Task: estimate the HSE06+D3(BJ) result for C$_7$H$_8$N$_4$Te in P2$_1$.
Answer: calculated smallest direct gap 2.292 eV

Q: What does DFT-PBEsol give for AsPO4 in I41/a (at 6 GPa)?
A: The calculated smallest direct gap is 3.287 eV.

Q: What does DFT-HSE06 give for ordered SnSe$_{0.5}$Te$_{0.5}$ in Cm (ε_[100] = +0.5%, uniaxial)?
A: The calculated smallest direct gap is 1.073 eV.

Q: What does vdW-DF2 give for BiPOS$_2$ in P4/nmm?
A: The calculated smallest direct gap is 0.439 eV.